PBEsol with a finer k-mesh on r2SCAN+rVV10 geometries run on shorted capacitor of wurtzite Al0.67Sc0.33N (0001) on Pt(111) and under W-ended WN(0001), 8 cation planes thick, ordered alloy with zigzag chains of the rarer cation, fcc Pt and NiAs-type WN strained to fit the film, abrupt single-domain model, at the bottom electrode (remark: the same calculation in r2SCAN+rVV10 missed its lab check; includes any change in the interface's bonding) finished: n-type Schottky barrier for P away from the electrode relative to P toward it = -0.40 eV
PBEsol with a finer k-mesh on r2SCAN+rVV10 geometries run on short-circuited Mo(110)/Hf0.5Zr0.5O2(001)/Mo(110) capacitor with a polar Pca2_1 film, 8 cation planes thick, ordered alloy, bcc Mo strained to fit the film, abrupt single-domain model, polarization counted from cubic fluorite, with Ti in place of the metal of the electrode's first plane at its top interface, at the bottom electrode (remark: the same calculation in r2SCAN+rVV10 missed its lab check; a band edge is near the Fermi level in r2SCAN+rVV10, so carriers may spill into the film; electrons in the film probably pin an interface's barrier; includes any change in the interface's bonding) finished: n-type Schottky barrier for P away from the electrode relative to P toward it = -0.16 eV
LDA on r2SCAN+rVV10 geometries run on wurtzite Al0.86Sc0.14N(0001) film sandwiched between two Ir(111) electrodes under short-circuit boundary conditions, single-domain ordered-alloy slab with 8 cation planes, minority cations forming zigzag chains, fcc iridium strained to fit the slab, atomically abrupt interfaces (remark: the same calculation in r2SCAN+rVV10 missed its lab check; includes any change in the interface's bonding) finished: n-type Schottky barrier for P away from the electrode relative to P toward it = -0.28 eV
spin-polarized r2SCAN+rVV10 on geometries relaxed without spin run on short-circuited Pd(111)/Hf0.5Zr0.5O2(001)/Pd(111) capacitor with a polar Pca2_1 film, single-domain ordered-alloy film of 8 cation layers, abrupt interfaces, fcc-Pd coherently strained to the film, cubic fluorite as the polarization reference (remark: the same calculation in r2SCAN+rVV10 missed its lab check; the electrode is strained by up to 5.4%; includes any change in the interface's bonding) finished: n-type Schottky barrier for P away from the electrode relative to P toward it = -0.67 eV